Calculated properties

1. tetragonal Co₅Si in P4/mmm, No. 123, (1 0 1) face, slab thickness = 9.9 Å: HSE06 magnetic moment 1.43 μB/atom
2. monoclinic Al₂V₂O₇ in C2/c, No. 15: LDA+U magnetic moment 0.18 μB/atom
3. Gd2Ge2O7 in C2/m: r²SCAN+SOC magnetic moment 1.27 μB/atom
4. orthorhombic InCrO₃ in Pnma, No. 62, (1 0 0) face, slab thickness = 8.0 Å: r²SCAN (remark: not the ground state) magnetic moment 0.60 μB/atom